First-principles data

- Hf6ZnSe2 (No. 189): DFT-r2SCAN plasma frequency ωp 2.36 eV, √⟨v_F²⟩ 3.17 ×10⁵ m/s, λ × ρ0 30.0 ×10⁻¹⁶ Ω m², lowest Drude plasma frequency 2.29 eV, ωp,max 2.49 eV, ρλ product along the best axis 28.6 ×10⁻¹⁶ Ω m²
- BiGaO3 (Cm): DFT-r2SCAN electron effective mass 0.40 m₀
- Ba(O2)3 (No. 15): r2SCAN shifted to the HSE06 gap 589 nm refractive index along an indicatrix axis inclined at 27° to a 1.38, refractive index along the b axis at 589 nm 0.82, RI at 589 nm (29° from the c axis) 1.52
- BiCuMgS3 (P21/m): DFT-r2SCAN D_calc 5.43 g/cc
- KBaCrS4 (No. 11): r2SCAN+rVV10 n(K 3p) per atom summed over filled states 6.0, centroid of the occupied K 3p PDOS (EF = 0) -13.61 eV, n(Ba 5p) per atom summed over filled states 6.0, centroid of the occupied Ba 5p PDOS (EF = 0) -12.59 eV, n(Cr 3d) per atom summed over filled states 4.9, centroid of the occupied Cr 3d PDOS (EF = 0) -3.23 eV
- Tl6ReCl12 (R-3): r2SCAN+rVV10 plasma frequency ωp 0.98 eV, √⟨v_F²⟩ 1.58 ×10⁵ m/s, λ × ρ0 86.1 ×10⁻¹⁶ Ω m², lowest Drude plasma frequency 0.66 eV, ωp,max 1.11 eV, ρλ product along the best axis 70.5 ×10⁻¹⁶ Ω m²
- TaVCoPt (No. 47): DFT-r2SCAN mean atoms-in-molecules (AIM) basin volume for Ta 13.8 Å³, mean atoms-in-molecules (AIM) basin volume for V 10.1 Å³, mean atoms-in-molecules (AIM) basin volume for Co 12.8 Å³, mean atoms-in-molecules (AIM) basin volume for Pt 20.1 Å³
- Ca4Pd (No. 141): DFT-r2SCAN C11 48.6 GPa, C12 15.9 GPa, C13 16.5 GPa, C33 34.8 GPa, C44 14.1 GPa, C66 12.9 GPa
- Zr2Mn5B4 (No. 69): DFT-r2SCAN mean Bader charge on zirconium atoms 1.65 e, mean Bader charge on manganese atoms 0.18 e, mean Bader charge on boron atoms -1.05 e
- SrNi2TeO6 (No. 146): r2SCAN+U Te–O nearest-neighbor distance 1.93 angstrom, Ni–O nearest-neighbor distance 2.03 angstrom, Sr–O nearest-neighbor distance 2.38 angstrom
- ScTiAg (P4/nmm): DFT-r2SCAN formation enthalpy -0.1 eV atom⁻¹
- TlMnNpCl6 (No. 163): r2SCAN+U+rVV10 theoretical bandgap 1.9 eV
- Ba3As2S8 (No. 166): r2SCAN+rVV10 Vzz at the As nucleus -0.47 ×10²¹ V/m², η of the EFG at As 0.00, As quadrupolar coupling constant CQ (absolute value) 3.56 MHz, As NQR frequency ν_NQR (highest line) 1.78 MHz
- Pd2Ag5Au4 (P2/m): DFT-r2SCAN total DOS at the Fermi energy calculated with SOC 0.30 per eV per atom
- CeU2O7 (No. 12): r2SCAN+U mean atoms-in-molecules (AIM) basin volume for Ce 14.9 Å³, mean atoms-in-molecules (AIM) basin volume for U 14.9 Å³, mean atoms-in-molecules (AIM) basin volume for O 12.8 Å³
- Li3HfV2S6 (C2/m): DFT-r2SCAN net spin moment 0.0 μB/atom